Calculated properties

transition-state theory on r²SCAN+rVV10 (no better than guessing on published processes) run on bare Mo(110) versus amorphous Si3N4 with 4.3 NH2 and 4.3 NH per nm², initial uptake of Mo(CO)6 after the inhibitor ethanol (100 Pa; a full layer wherever it stays), precursor at 10 Pa (remark: this method missed its lab check on sticking probabilities; first steps on ideal surfaces, not a film's selectivity; one patch of a glass that a learned potential made; the slab has a lower form; this approach missed its lab check on selectivity; uptake on Mo(110) is rough; uptake on Si3N4 is rough) finished: log10 of the uptake rate on Mo(110) over that on Si3N4 (150 °C) = -11.0, log10 of the uptake rate on Mo(110) over that on Si3N4 (250 °C) = -9.4, log10 of the uptake rate on Mo(110) over that on Si3N4 (350 °C) = -8.4